Simulation summary

Within r2SCAN, SrMnTeO6 (P312) is found to have a V/N of 13 Å³/atom.
TlVCl₃ (P6₃/mmc, hexagonal) was studied in r2SCAN+rVV10, where its E_f equals -1.6 eV atom⁻¹.
Within r2SCAN, MnBeP (Pnma, orthorhombic) is found to have a V/N of 12 Å³/atom.
Ac₃Au₃Sb₄ (I-43d, cubic) was studied in HSE06, where its calculated Eg equals 1.0 eV.
Within r2SCAN+rVV10, Li4Cd5Bi5 (R3m) is found to have a mass density of 6.98 g/cc, a formation energy with respect to competing phases of 31 meV per atom, a cohesive energy of the solid of 2.09 eV atom⁻¹ and a density of states at the Fermi energy of 0.20 per eV per atom.
Na₂MnBr₄ (Cmmm, orthorhombic) was studied in r2SCAN+U+rVV10, where its maximum spin polarization of the current over all directions equals 0.0 %, its largest altermagnetic band splitting equals 0.00 eV and its average AM spin splitting equals 0.000 eV.
NaFe₂F₇ (C2/c, monoclinic) was studied in r2SCAN+U, where its maximum atomic magnetic moment μ_max equals 4.05 μB, its saturation magnetic polarisation Js equals 0.00 T and its energy of the lowest non-ferromagnetic order relative to the ferromagnetic state equals -121 meV per magnetic atom.
Ruddlesden-Popper Sr₂HfO₄ (I4/mmm, tetragonal) was studied in HSE06, where its calculated smallest direct band-gap energy Eg,dir equals 5.44 eV.
AlMo₃Se₃ (P6₃/m, hexagonal) was studied in r2SCAN, where its mass density equals 6.20 g/cc, its formation energy with respect to competing phases equals 278 meV per atom and its cohesive energy of the solid equals 4.35 eV atom⁻¹.
Within r2SCAN+rVV10, vacancy-ordered double perovskite Cs₂TiBr₆ is found to have a V/N of 33 Å³/atom.
Rb₂NaIrBr₆ (P-3m1, trigonal) was studied in r2SCAN, where its bulk modulus K equals 10 GPa.
Os3As2P4 (Pmn21) was studied in HSE06, where its calculated smallest direct band-gap energy Eg,dir equals 1.74 eV and its bandgap calculated with spin–orbit coupling (SOC) equals 1.29 eV.